Simulation summary

formula & space group & case & method & theoretical electronic band gap [eV] \\
\hline
NiPtCu8 & P4/m & +1.6% biaxial strain in the (001) plane & GAM & 0.0 \\